Au2Pd [R-3m] by hybrid DFT (HSE06) → calculated band gap 0.00 eV
Si2Se, neutral Si vacancy (next to 4 Si) in a sheet, cell size N_atoms = 24 by HSE12s (remark: doubtful) → ionization energy 5.57 eV
In2SeS4 [C2/m] by r2SCAN+D4 (remark: doubtful: it includes the strain energy of another functional's geometry) → energy of mixing from In2Se5 and In2S5 in the C2/m structure -63.86 meV/atom
RbCrI3 [C2/m], (100) surface, 13.6 Å film by DFT (r2SCAN) (remark: doubtful: the cell's symmetry or starting geometry may have kept it from a lower structure) → calculated band gap 0.00 eV